Relaxed structures from a DFT study of In on Si's site at the C core of the 90° Shockley partial in SiC (F-43m)

They can include metastable forms and reference structures, such as a clean host or a free molecule. Learned potentials proposed many of the starting structures, and made any amorphous part.

The defect in the perfect supercell (C288InSi287, charge -1), relaxed in r2SCAN:
576
Lattice="16.0065 -15.0911 0 16.0065 15.0911 0 0 0 12.3218" pbc="T T T"
C 16.006 -13.205 0
Si 17.783 -12.578 0
C 12.448 -10.685 0
C 17.781 -10.693 0
Si 14.227 -10.06 0
Si 19.559 -10.065 -0.001
C 8.892 -8.171 0
C 14.225 -8.174 0
C 19.552 -8.18 0.001
Si 21.331 -7.55 -0.001
Si 10.67 -7.545 0
Si 16.003 -7.547 0
C 10.67 -5.659 0
C 16 -5.661 0
C 21.298 -5.663 0.019
Si 7.115 -5.029 -0.001
Si 12.448 -5.031 0
Si 17.779 -5.033 0.001
Si 23.08 -5.044 0.001
C 7.115 -3.144 0
C 12.449 -3.146 -0.001
C 17.783 -3.146 0
C 23.119 -3.144 0
C 28.457 -3.145 -0.001
Si 3.557 -2.516 0
Si 8.893 -2.515 -0.001
Si 14.229 -2.518 -0.001
Si 19.564 -2.518 0
Si 24.897 -2.474 0.001
C 3.558 -0.63 0
C 8.893 -0.63 0
C 14.229 -0.633 -0.001
C 19.563 -0.63 0
C 24.886 -0.587 0.019
C 30.238 -0.628 0
Si 0 -0.002 0
Si 5.336 -0.001 0
Si 10.672 -0.001 -0.001
Si 16.008 -0.003 -0.001
Si 21.344 -0.001 0
Si 26.676 0.011 -0.001
C 5.335 1.883 0
C 10.672 1.883 -0.001
C 16.008 1.883 -0.001
C 21.342 1.888 0
C 26.677 1.898 0.001
Si 7.115 2.514 0
Si 12.452 2.512 -0.001
Si 17.786 2.514 -0.001
Si 23.119 2.521 0.001
Si 28.456 2.519 -0.001
C 7.113 4.396 0
C 12.453 4.393 0
C 17.787 4.4 -0.001
C 23.119 4.407 0
Si 8.894 5.033 -0.001
Si 14.229 5.029 0
Si 19.564 5.03 -0.001
Si 24.898 5.033 0
C 8.893 6.915 -0.001
C 14.232 6.913 0
C 19.566 6.916 -0.001
Si 10.692 7.528 0.031
Si 16.007 7.545 0
Si 21.342 7.547 -0.001
C 16.014 9.431 0
C 21.345 9.433 -0.001
Si 12.472 10.045 0.031
Si 17.788 10.059 -0.001
C 17.788 11.946 -0.001
Si 14.225 12.572 -0.001
C 10.786 9.35 0.189
Si 15.115 -12.578 1.54
C 15.115 -10.691 1.54
C 20.452 -10.691 1.54
Si 11.558 -10.059 1.54
Si 16.893 -10.063 1.54
C 11.558 -8.173 1.54
C 16.889 -8.177 1.541
C 22.229 -8.176 1.539
Si 8.003 -7.544 1.54
Si 13.336 -7.546 1.54
Si 18.668 -7.547 1.541
C 8.004 -5.658 1.54
C 13.335 -5.66 1.54
C 18.656 -5.661 1.547
C 24.009 -5.66 1.538
Si 9.781 -5.03 1.54
Si 15.114 -5.032 1.54
Si 20.433 -5.033 1.548
C 4.449 -3.144 1.54
C 9.782 -3.145 1.54
C 15.116 -3.147 1.54
C 20.448 -3.144 1.542
C 25.787 -3.144 1.538
Si 6.226 -2.515 1.54
Si 11.561 -2.516 1.54
Si 16.896 -2.518 1.54
Si 22.233 -2.517 1.537
Si 27.564 -2.52 1.536
C 0.892 -0.629 1.54
C 6.226 -0.63 1.54
C 11.561 -0.632 1.54
C 16.896 -0.631 1.539
C 22.228 -0.626 1.542
C 27.566 -0.627 1.539
Si 2.668 -0.001 1.54
Si 8.004 -0.001 1.54
Si 13.341 -0.004 1.539
Si 18.675 -0.002 1.539
Si 24.004 0.018 1.548
Si 29.343 -0.003 1.538
C 2.668 1.885 1.54
C 8.004 1.883 1.54
C 13.341 1.88 1.539
C 18.675 1.885 1.539
C 24.004 1.903 1.547
C 29.344 1.887 1.54
Si 4.447 2.515 1.54
Si 9.783 2.513 1.54
Si 15.119 2.512 1.539
Si 20.453 2.515 1.54
Si 25.786 2.52 1.541
C 9.784 4.395 1.541
C 15.121 4.397 1.539
C 20.453 4.402 1.54
C 25.786 4.407 1.541
Si 6.226 5.031 1.538
Si 16.897 5.029 1.539
Si 22.23 5.033 1.54
C 16.9 6.915 1.539
C 22.232 6.92 1.54
Si 8.006 7.548 1.536
Si 13.347 7.539 1.547
Si 18.676 7.545 1.539
C 18.68 9.431 1.539
Si 20.455 10.061 1.539
C 15.123 11.946 1.541
Si 16.897 12.575 1.54
Si 25.808 -5.045 1.567
Si 11.57 5.013 1.55
C 11.578 6.878 1.562
C 13.381 9.427 1.562
Si 15.136 10.057 1.55
C 16.006 -13.206 3.08
Si 17.784 -12.577 3.08
C 12.447 -10.69 3.08
C 17.783 -10.691 3.08
Si 14.225 -10.062 3.08
Si 19.563 -10.061 3.08
C 8.891 -8.172 3.08
C 14.224 -8.176 3.081
C 19.561 -8.175 3.08
Si 10.669 -7.545 3.08
Si 16.003 -7.547 3.081
Si 21.342 -7.545 3.079
C 10.669 -5.659 3.08
C 15.998 -5.661 3.082
C 21.336 -5.659 3.081
Si 7.115 -5.029 3.08
Si 12.447 -5.032 3.08
Si 17.776 -5.032 3.083
Si 23.122 -5.032 3.076
C 7.115 -3.144 3.08
C 12.449 -3.146 3.08
C 17.781 -3.145 3.081
C 23.118 -3.144 3.08
C 28.458 -3.147 3.08
Si 3.559 -2.515 3.08
Si 8.893 -2.515 3.08
Si 14.228 -2.518 3.079
Si 19.562 -2.516 3.081
Si 24.9 -2.517 3.076
C 3.559 -0.629 3.08
C 8.894 -0.631 3.08
C 14.229 -0.634 3.079
C 19.561 -0.628 3.081
C 24.896 -0.625 3.081
C 30.235 -0.63 3.08
Si 5.337 0.001 3.08
Si 10.672 -0.002 3.08
Si 16.007 -0.003 3.079
Si 21.341 0 3.081
Si 26.675 -0.002 3.079
C 5.336 1.886 3.08
C 10.673 1.881 3.08
C 16.008 1.882 3.079
C 21.34 1.889 3.081
C 26.675 1.888 3.08
Si 7.115 2.516 3.08
Si 12.455 2.505 3.083
Si 17.786 2.513 3.079
Si 23.117 2.523 3.083
Si 28.454 2.513 3.08
C 7.115 4.401 3.08
C 12.459 4.382 3.086
C 17.788 4.399 3.079
C 23.117 4.409 3.082
Si 8.896 5.031 3.079
Si 14.233 5.023 3.082
Si 19.564 5.03 3.079
Si 24.897 5.033 3.081
C 8.895 6.915 3.08
C 14.24 6.908 3.084
C 19.567 6.917 3.079
Si 10.68 7.54 3.084
Si 16.014 7.543 3.082
Si 21.343 7.548 3.079
C 10.676 9.427 3.109
C 16.027 9.429 3.086
C 21.346 9.434 3.079
Si 12.457 10.053 3.084
Si 17.795 10.059 3.083
C 17.79 11.947 3.08
Si 14.228 12.572 3.079
Si 16.005 15.089 3.08
Si 15.115 -12.578 4.62
C 15.115 -10.691 4.62
C 20.453 -10.69 4.62
Si 11.558 -10.062 4.62
Si 16.894 -10.062 4.62
C 11.557 -8.175 4.62
C 16.892 -8.176 4.62
C 22.231 -8.175 4.62
Si 8.002 -7.543 4.62
Si 13.335 -7.547 4.62
Si 18.673 -7.546 4.62
C 8.004 -5.658 4.62
C 13.333 -5.661 4.62
C 18.669 -5.66 4.62
C 24.007 -5.659 4.62
Si 9.781 -5.03 4.62
Si 15.111 -5.033 4.62
Si 20.451 -5.032 4.62
Si 25.793 -5.035 4.62
C 4.45 -3.143 4.62
C 9.782 -3.145 4.62
C 15.115 -3.147 4.62
C 20.45 -3.144 4.62
C 25.786 -3.143 4.62
Si 6.226 -2.514 4.62
Si 11.56 -2.517 4.62
Si 16.894 -2.517 4.62
Si 22.232 -2.517 4.62
Si 27.566 -2.52 4.62
C 0.89 -0.63 4.62
C 6.226 -0.629 4.62
C 11.562 -0.633 4.62
C 16.894 -0.631 4.62
C 22.229 -0.628 4.62
C 27.566 -0.63 4.62
Si 2.668 0 4.62
Si 8.005 0 4.62
Si 13.342 -0.007 4.62
Si 18.673 -0.001 4.62
Si 24.009 0 4.62
Si 29.343 -0.003 4.62
C 2.668 1.886 4.62
C 8.005 1.885 4.62
C 13.344 1.873 4.62
C 18.673 1.886 4.62
C 24.006 1.89 4.62
C 29.344 1.885 4.62
Si 4.447 2.516 4.62
Si 9.784 2.514 4.62
Si 15.12 2.509 4.62
Si 20.451 2.516 4.62
Si 25.786 2.515 4.62
C 9.785 4.398 4.62
C 15.124 4.393 4.62
C 20.452 4.403 4.62
C 25.786 4.403 4.62
Si 6.226 5.032 4.62
Si 11.568 5.022 4.62
Si 16.9 5.027 4.62
Si 22.229 5.036 4.62
C 11.57 6.905 4.62
C 16.905 6.912 4.62
C 22.231 6.921 4.62
Si 8.007 7.547 4.62
Si 13.346 7.54 4.62
Si 18.679 7.545 4.62
C 13.352 9.426 4.62
C 18.687 9.431 4.62
Si 15.127 10.056 4.62
Si 20.459 10.062 4.62
C 15.121 11.945 4.62
Si 16.897 12.574 4.62
C 10.676 9.427 6.131
C 16.006 -13.206 6.16
Si 17.784 -12.577 6.161
C 12.447 -10.69 6.16
C 17.783 -10.691 6.16
Si 14.225 -10.062 6.16
Si 19.563 -10.061 6.161
C 8.891 -8.172 6.16
C 14.224 -8.176 6.16
C 19.561 -8.175 6.16
Si 10.669 -7.545 6.16
Si 16.003 -7.547 6.16
Si 21.342 -7.545 6.161
C 10.669 -5.659 6.161
C 15.998 -5.661 6.158
C 21.336 -5.659 6.159
Si 7.115 -5.029 6.161
Si 12.447 -5.032 6.161
Si 17.776 -5.032 6.157
Si 23.122 -5.032 6.164
C 7.115 -3.144 6.161
C 12.449 -3.146 6.161
C 17.781 -3.145 6.159
C 23.118 -3.144 6.16
C 28.458 -3.147 6.16
Si 3.559 -2.515 6.16
Si 8.893 -2.515 6.16
Si 14.228 -2.518 6.161
Si 19.562 -2.516 6.16
Si 24.9 -2.517 6.164
C 3.559 -0.629 6.16
C 8.894 -0.631 6.16
C 14.229 -0.634 6.161
C 19.561 -0.628 6.16
C 24.896 -0.625 6.159
C 30.235 -0.63 6.161
Si 5.337 0.001 6.16
Si 10.672 -0.002 6.16
Si 16.007 -0.003 6.161
Si 21.341 0 6.16
Si 26.675 -0.002 6.161
C 5.336 1.886 6.16
C 10.673 1.881 6.16
C 16.008 1.882 6.161
C 21.34 1.889 6.159
C 26.675 1.888 6.16
Si 7.115 2.516 6.161
Si 12.455 2.505 6.158
Si 17.786 2.513 6.161
Si 23.117 2.523 6.157
Si 28.454 2.513 6.161
C 7.115 4.401 6.161
C 12.459 4.382 6.154
C 17.788 4.399 6.161
C 23.117 4.409 6.158
Si 8.896 5.031 6.161
Si 14.233 5.023 6.159
Si 19.564 5.03 6.161
Si 24.897 5.033 6.16
C 8.895 6.915 6.16
C 14.24 6.908 6.157
C 19.567 6.917 6.161
Si 10.68 7.54 6.157
Si 16.014 7.543 6.159
Si 21.343 7.548 6.161
C 16.027 9.429 6.154
C 21.346 9.434 6.161
Si 12.457 10.053 6.157
Si 17.795 10.059 6.158
C 17.79 11.947 6.16
Si 14.228 12.572 6.161
Si 16.005 15.089 6.161
Si 15.115 -12.578 7.701
C 15.115 -10.691 7.7
C 20.452 -10.691 7.701
Si 11.558 -10.059 7.7
Si 16.893 -10.063 7.7
C 11.558 -8.173 7.7
C 16.889 -8.177 7.699
C 22.229 -8.176 7.701
Si 8.003 -7.544 7.701
Si 13.336 -7.546 7.7
Si 18.668 -7.547 7.699
C 8.004 -5.658 7.701
C 13.335 -5.66 7.7
C 18.656 -5.661 7.693
C 24.009 -5.66 7.703
Si 9.781 -5.03 7.701
Si 15.114 -5.032 7.7
Si 20.433 -5.033 7.693
Si 25.808 -5.045 7.674
C 4.449 -3.144 7.701
C 9.782 -3.145 7.701
C 15.116 -3.147 7.701
C 20.448 -3.144 7.698
C 25.787 -3.144 7.703
Si 6.226 -2.515 7.701
Si 11.561 -2.516 7.701
Si 16.896 -2.518 7.701
Si 22.233 -2.517 7.703
Si 27.564 -2.52 7.704
C 0.892 -0.629 7.7
C 6.226 -0.63 7.7
C 11.561 -0.632 7.701
C 16.896 -0.631 7.701
C 22.228 -0.626 7.698
C 27.566 -0.627 7.701
Si 2.668 -0.001 7.7
Si 8.004 -0.001 7.7
Si 13.341 -0.004 7.701
Si 18.675 -0.002 7.701
Si 24.004 0.018 7.693
Si 29.343 -0.003 7.702
C 2.668 1.885 7.7
C 8.004 1.883 7.7
C 13.341 1.88 7.701
C 18.675 1.885 7.701
C 24.004 1.903 7.693
C 29.344 1.887 7.701
Si 4.447 2.515 7.701
Si 9.783 2.513 7.7
Si 15.119 2.512 7.701
Si 20.453 2.515 7.701
Si 25.786 2.52 7.699
C 9.784 4.395 7.7
C 15.121 4.397 7.701
C 20.453 4.402 7.701
C 25.786 4.407 7.699
Si 6.226 5.031 7.702
Si 11.57 5.013 7.691
Si 16.897 5.029 7.701
Si 22.23 5.033 7.7
C 11.578 6.878 7.679
C 16.9 6.914 7.701
C 22.232 6.92 7.701
Si 8.006 7.548 7.704
Si 13.347 7.539 7.693
Si 18.676 7.545 7.701
C 13.381 9.427 7.679
C 18.68 9.431 7.701
Si 15.136 10.057 7.691
Si 20.455 10.061 7.701
C 15.123 11.946 7.7
Si 16.897 12.575 7.7
C 10.786 9.35 9.051
C 16.006 -13.205 9.241
Si 17.783 -12.578 9.241
C 12.448 -10.685 9.24
C 17.781 -10.693 9.24
Si 14.227 -10.06 9.241
Si 19.559 -10.065 9.241
C 8.892 -8.171 9.241
C 14.225 -8.174 9.241
C 19.552 -8.18 9.239
Si 21.331 -7.55 9.241
Si 10.67 -7.545 9.241
Si 16.003 -7.547 9.241
C 10.67 -5.659 9.241
C 16 -5.661 9.24
C 21.298 -5.663 9.221
Si 7.115 -5.029 9.241
Si 12.448 -5.031 9.241
Si 17.779 -5.033 9.239
Si 23.08 -5.044 9.239
C 7.115 -3.144 9.241
C 12.449 -3.146 9.241
C 17.783 -3.146 9.241
C 23.119 -3.144 9.241
C 28.457 -3.146 9.242
Si 3.557 -2.516 9.241
Si 8.893 -2.515 9.241
Si 14.229 -2.518 9.241
Si 19.564 -2.518 9.241
Si 24.897 -2.474 9.239
C 3.558 -0.63 9.241
C 8.893 -0.63 9.241
C 14.229 -0.633 9.241
C 19.563 -0.63 9.241
C 24.886 -0.587 9.221
C 30.238 -0.628 9.241
Si 0 -0.002 9.241
Si 5.336 -0.001 9.241
Si 10.672 -0.001 9.241
Si 16.008 -0.003 9.241
Si 21.344 -0.001 9.241
Si 26.676 0.011 9.241
C 5.335 1.883 9.241
C 10.672 1.883 9.241
C 16.008 1.883 9.242
C 21.342 1.888 9.241
C 26.677 1.898 9.239
Si 7.115 2.514 9.24
Si 12.452 2.512 9.242
Si 17.786 2.514 9.241
Si 23.119 2.521 9.239
Si 28.456 2.519 9.241
C 7.113 4.396 9.241
C 12.453 4.393 9.241
C 17.787 4.4 9.241
C 23.119 4.407 9.24
Si 8.894 5.033 9.241
Si 14.229 5.029 9.241
Si 19.564 5.03 9.241
Si 24.898 5.033 9.241
C 8.893 6.915 9.242
C 14.232 6.913 9.24
C 19.566 6.916 9.241
Si 10.692 7.528 9.21
Si 16.007 7.545 9.241
Si 21.342 7.547 9.241
C 16.014 9.431 9.241
C 21.345 9.433 9.241
Si 12.472 10.045 9.21
Si 17.788 10.059 9.242
C 17.788 11.946 9.241
Si 14.224 12.572 9.241
Si 15.12 -12.571 10.781
C 15.117 -10.686 10.781
C 20.441 -10.704 10.781
Si 11.559 -10.059 10.781
Si 16.894 -10.061 10.781
C 11.559 -8.172 10.781
C 16.89 -8.176 10.781
C 22.2 -8.211 10.781
Si 23.972 -7.562 10.781
Si 8.003 -7.544 10.781
Si 13.337 -7.546 10.781
Si 18.669 -7.548 10.781
C 8.004 -5.658 10.781
C 13.336 -5.66 10.781
C 18.661 -5.662 10.781
C 23.781 -5.74 10.781
Si 9.782 -5.03 10.781
Si 15.115 -5.032 10.781
Si 20.441 -5.035 10.781
In 25.786 -5.03 10.781
C 4.448 -3.144 10.781
C 9.782 -3.144 10.781
C 15.116 -3.147 10.781
C 20.45 -3.146 10.781
C 25.787 -2.903 10.781
Si 6.225 -2.515 10.781
Si 11.561 -2.516 10.781
Si 16.896 -2.518 10.781
Si 22.235 -2.519 10.781
Si 27.568 -2.475 10.781
C 0.89 -0.631 10.781
C 6.226 -0.63 10.781
C 11.561 -0.631 10.781
C 16.896 -0.631 10.781
C 22.231 -0.626 10.781
C 27.589 -0.589 10.781
Si 2.666 -0.003 10.781
Si 8.004 0 10.781
Si 13.34 -0.003 10.781
Si 18.676 -0.002 10.781
Si 24.009 0.012 10.781
Si 29.354 0.016 10.781
C 2.664 1.881 10.781
C 8.004 1.884 10.781
C 13.341 1.881 10.781
C 18.675 1.885 10.781
C 24.007 1.899 10.781
C 29.353 1.901 10.781
Si 4.441 2.508 10.781
Si 9.783 2.516 10.781
Si 15.119 2.513 10.781
Si 20.454 2.515 10.781
Si 25.787 2.521 10.781
C 9.783 4.398 10.781
C 15.12 4.398 10.781
C 20.454 4.402 10.781
C 25.787 4.408 10.781
Si 6.211 5.015 10.781
Si 11.562 5.031 10.781
Si 16.896 5.029 10.781
Si 22.231 5.033 10.781
C 11.563 6.912 10.781
C 16.899 6.915 10.781
C 22.232 6.919 10.781
Si 13.337 7.546 10.781
Si 18.675 7.545 10.781
C 13.342 9.43 10.781
C 18.679 9.431 10.781
Si 15.115 10.057 10.781
Si 20.454 10.061 10.781
C 15.12 11.945 10.781
Si 16.894 12.573 10.781
